Calculated properties

| Compound | System | Theory | Remark | Segregation energy from a substitutional site in bulk RuAl (negative if bound) (most stable site) [eV] |
|---|---|---|---|---|
| substitutional Mn at the Ru site of the Σ5 (210)[001] symmetric tilt grain boundary in CsCl-type RuAl | 1 solute atom per 1.19 nm² | r2SCAN | not checked against measurements | -0.62 |